Simulation summary

[binary-encounter-Bethe (BEB) theory on G0W0 levels//ωB97X-D3(BJ)] gaseous InCl(NMe2), name: chloro(dimethylamido)indium (remark: not checked against measurements): total ionisation cross section σ_ion for 70 eV electrons = 16.9 Å², total ionisation cross section σ_ion for 100 eV electrons = 16.3 Å², total ionisation cross section σ_ion for 200 eV electrons = 12.9 Å², total ionisation cross section σ_ion for 500 eV electrons = 7.68 Å², total ionisation cross section σ_ion for 1000 eV electrons = 4.69 Å²
[r2SCAN] amorphous In-Ga oxide (In:Ga = 1:2), O atom (bonded to 1 In and 3 Ga at 1.86 to 2.23 Å), defect-free, quenched sample 8 (remark: such values missed their lab check; a learned potential made the glass): oxygen-17 quadrupolar coupling C_Q = 2.47 MHz, quadrupolar asymmetry = 0.54
[r2SCAN] anatase TiO2, Ti monovacancy, μ_tot(q = 0) = 2 μB, μ_tot(q = -1) = 1 μB, q = 0 in a metastable atomic configuration (remark: one charge is never the lowest (negative U); the host also self-traps holes; such energies were too low in their lab check): vertical photoionisation energy for hole release from charge state 0 = 2.24 eV
[rev-vdW-DF2] reaction Hf(CH3O)(MeCp)2(CH3)(NH3)* → Hf(CH3O)(MeCp)2(NH3)* + CH3* on Hf/N-terminated HfN(100) (remark: this method missed its lab check): activation energy from the adsorbed reactant = 1.34 eV